First-principles data

Compound & Case & Method & Remark & Defect charge q stable over the whole In0.5Ga0.5As bandgap [e] \\
\hline
interstitial O near the interface of Al2O3 on As-terminated In0.5Ga0.5As(001) & 0.2 Å into the In0.5Ga0.5As from interface 1, the upper As-terminated (001) face of In0.5Ga0.5As against Al2O3, bonded to 1 Al + 1 As at charge +2, bonded to 1 Al + 1 As at charge 0 & HSE & one site in one model; shallow levels aren't counted; includes a wider rearrangement of the stack & 0.00 \\